Task: estimate the MEAM (force field) result for MnFeCoNi5 in No. 25 (+1.2% equibiaxial strain in (001)).
Answer: volume 11.4 Å³/atom